Computed values

Formula, System, Functional, Remark, "BE of occupied level 7 (levels counted from the highest, degeneracies grouped) [eV]", "BE of occupied level 8 (levels counted from the highest, degeneracies grouped) [eV]", "BE of occupied level 9 (levels counted from the highest, degeneracies grouped) [eV]", "BE of occupied level 10 (levels counted from the highest, degeneracies grouped) [eV]", "BE of occupied level 11 (levels counted from the highest, degeneracies grouped) [eV]", "BE of occupied level 12 (levels counted from the highest, degeneracies grouped) [eV]"
gaseous WO2(OH), name: hydroxodioxotungsten, G0W0@ωB97X-D3(BJ)//ωB97X-D3(BJ), not checked against measurements, 14.2, 14.9, 18.8, 28.2, 28.6, 32.0